First-principles data

We ran r²SCAN on Co3NiCu2 (P-6m2, No. 187) and found that its electronic density of states near the Fermi level (within about 0.2 eV) is 0.813 states/eV per atom, its spin polarisation of the electronic states near the Fermi level is -62.25 % and its maximum site-projected spin moment is 1.902 Bohr magnetons.

We ran r²SCAN on a sheet of SiTe (R-3m) (3 layers) (remark: doubtful) and found that its E_vac − EF is 3.88 eV.

We ran r²SCAN+rVV10 on a neutral S vacancy (site 2 of 4) in TaNb2ReS8 (Imm2) (24-atom cell) and found that its electronic density of states near the Fermi level (within about 0.4 eV) is 0.242 states/eV per atom.

When Pb replacing Sc (PbSc) in BaSc2O4 (I4_1/amd, No. 141) (1 of 8 replaced) is calculated with r²SCAN+rVV10 (remark: doubtful), the total magnetic moment per cell is 0.500 Bohr magnetons and the maximum site-projected spin moment is 0.087 Bohr magnetons.